According to DFT-r2SCAN, monoclinic Y2O2(O2) (C2/m) has a frequency of the strongest IR mode of 302 cm^-1, an integrated intensity of the strongest infrared absorption band of 1030 km/mol, a total infrared intensity of 3648 km/mol and a highest longitudinal-optic (LO) polar mode frequency of 595 cm^-1.
At the DFT-r2SCAN level, rhombohedral YZnPO (R-3m) shows a frequency of the strongest IR mode of 294 cm^-1, an integrated intensity of the strongest infrared absorption band of 984 km/mol, a total infrared intensity of 3273 km/mol and a highest longitudinal-optic (LO) polar mode frequency of 578 cm^-1.